rhombohedral Y₂SiSe in R3̄m, using the Sc₂SiSe cell parameters by HSE06 -> density of states within about 0.2 eV of the Fermi level 0.205 states/eV per atom, mean Fermi velocity 5.934 10⁵ m/s
hexagonal Sr₂PdGa₃ in P6̄m2 by HSE06 -> density of states within about 0.2 eV of the Fermi level 0.601 states/eV per atom
tetragonal PbGe₃ in I4̄2d by v2-sregTM -> density of states within about 0.2 eV of the Fermi level 0.061 states/eV per atom
cubic MgLu₃O in Pm3̄m by r2SCAN -> density of states within about 0.2 eV of the Fermi level 0.477 states/eV per atom, shear modulus (Hill average) 55.76 GPa, Young's modulus (Hill average) 135.9 GPa, elastic constant C11 142.3 GPa, elastic constant C12 49.59 GPa, elastic constant C44 63.06 GPa